Simulation summary

LAK ΔSCF on r2SCAN geometries gives an O atom (neighbours Ga at 1.90 Å (which has 5 O), Ga at 2.04 Å (5 O), In at 2.12 Å (6 O), In at 2.30 Å (6 O)) in amorphous InGaZnO4 (cooled at 270 K/ps) (defect-free, quenched sample 7) (remark: not checked against measurements; a learned potential made the glass) an O 1s core-level binding energy shift relative to the O average in the defect-free film of 0.00 eV.